Crystal, Method, Valence band offset of the film with respect to the substrate [eV], Conduction band offset of the film with respect to the substrate [eV]
Sr2Nb2O7(010) (Cmc21) with a MgAl2O4(110) (Fd-3m) overlayer, r2SCAN+rVV10 with HSE06 band edges, 0.555, 3.77